{"formula": "ZnYCsTe3", "sg": "Cmcm, orthorhombic", "case": "Bi at the Te position (BiTe) (6-fold site), 1 of 18 replaced", "xc": "r2SCAN", "substitution energy E_sub [eV]": 2.47}
{"formula": "romarchite (tin monoxide)", "case": "Br at the O position (BrO), 1 of 16 replaced", "xc": "rVV10", "substitution energy E_sub [eV]": 3.63}
{"formula": "Ca4MgAu", "sg": "F-43m", "case": "Li substituting for Mg, 1 in 4", "xc": "HSE06", "substitution energy E_sub [eV]": 0.19}
{"formula": "Sr3Ga3Si2SbO14", "sg": "P321", "case": "Pb substituting for Ga, 1 in 6", "xc": "PBEsol", "substitution energy E_sub [eV]": 4.05}
{"formula": "SrAl4O7", "sg": "C2/c", "case": "Br substituting for O (site 1 of 4), 1 in 28", "xc": "r2SCAN", "substitution energy E_sub [eV]": 6.96}
{"formula": "Ti2Ru3Ga", "sg": "P-3m1", "case": "Ge substituting for Ga, 1 in 6", "xc": "r2SCAN", "substitution energy E_sub [eV]": -0.25}
{"formula": "BaSi2", "sg": "P6/mmm", "case": "Au substituting for Si, 1 in 24", "xc": "r2SCAN", "remark": "doubtful: the cells may differ in a second way, such as a distortion that only some of them made, so their differences needn't come from the stated change", "substitution energy E_sub [eV]": -1.70}
{"formula": "NaCl-type cadmium selenide", "case": "Ta at the Cd position (TaCd), 1 of 27 replaced", "xc": "vdW-DF2", "remark": "doubtful: it includes the strain energy of another functional's geometry", "substitution energy E_sub [eV]": -0.04}
{"formula": "MgCdZn6S8", "sg": "P-42m", "case": "Bi substituting for Zn (site 1 of 3), 1 in 12", "xc": "PBEsol", "substitution energy E_sub [eV]": 3.16}
{"formula": "palladium diselenide", "sg": "Pa-3, cubic", "case": "O at the Se position (OSe), 1 of 16 replaced", "xc": "r2SCAN", "substitution energy E_sub [eV]": 0.06}
{"formula": "PtMo12Ge3", "sg": "Pmmm, orthorhombic", "case": "Ga at the Ge position (GaGe) (site 2 of 2), 1 of 6 replaced", "xc": "r2SCAN+SOC", "remark": "doubtful: it includes the strain energy of another functional's geometry", "substitution energy E_sub [eV]": -0.12}
{"formula": "InSc", "sg": "P4/mmm, tetragonal", "case": "Hf at the Sc position (HfSc), 1 of 16 replaced", "xc": "MS-B86bl", "remark": "doubtful: it includes the strain energy of another functional's geometry", "substitution energy E_sub [eV]": 0.71}